First-principles data

[DD-PBE0] interstitial oxygen in amorphous InGaZnO4 quenched at 3 K/ps, at a site where it rests at charge 0 as a peroxide ion, with O bonded to Ga at 2.04 Å, Zn at 2.13 Å, In at 2.27 Å, and O bonded to In at 2.16 Å, In at 2.20 Å (remark: a learned potential made the glass; not checked against measurements, and a related check on crystals missed; one site in one model; includes a lasting rearrangement of the glass): transition level below conduction band (0/-2) = 1.14 eV, transition level above valence band (0/-2) = 2.28 eV